Simulation summary

At the HSE06 level, Al on Ga's site next to interstitial O in β-Ga2O3 (C2/m) (charge -1, spin 1/2, on the Ga site with 6 O at a mean 2.00 Å, about C1 symmetry, nucleus: Ga with 5 O at 1.86 to 1.99 Å, 1.99 Å from the atom with the most spin) (remark: this charge is never the stable one) shows a ⁶⁹Ga quadrupolar coupling constant CQ of -16.6 MHz, a nuclear quadrupole coupling asymmetry η of 0.81, a ∫(ρ↑ − ρ↓) dV over the atom's Voronoi cell of -0.010 electrons, a s-orbital spin population in the atom's PAW sphere of -0.005 electrons and a Np↑ − Np↓ in the atom's PAW sphere of -0.007 electrons.

According to HSE06, a complex of a gallium vacancy defect and an iron substitutional on gallium in gallium nitride (charge -2, spin 3, about C1 symmetry, nucleus: Ga with 4 N at 1.93 to 1.95 Å, 3.21 Å from the atom with the most spin) has a ⁶⁹Ga quadrupolar coupling constant CQ of -4.07 MHz, a nuclear quadrupole coupling asymmetry η of 0.30, a ∫(ρ↑ − ρ↓) dV over the atom's Voronoi cell of 0.008 electrons, a s-orbital spin population in the atom's PAW sphere of 0.002 electrons, a Np↑ − Np↓ in the atom's PAW sphere of 0.004 electrons and a Nd↑ − Nd↓ in the atom's PAW sphere of 0.003 electrons.

According to PBEsol on HSE06 geometries, a complex of a zinc vacancy defect and a nitrogen substitutional on oxygen in IGZO (P2/m, monoclinic) (Ga and Zn ordered in rows, charge -2, spin 1/2, on the O site with 2 Ga and 2 Zn at a mean 2.03 Å, about Cs symmetry, nucleus: Ga with 4 O at 1.89 to 2.05 Å and 1 N at 1.90 Å, 1.9 Å from the atom with the most spin, mean of 2 alike) has a ⁶⁹Ga quadrupolar coupling constant CQ of -19.9 MHz and a ∫(ρ↑ − ρ↓) dV over the atom's Voronoi cell of -0.005 electrons.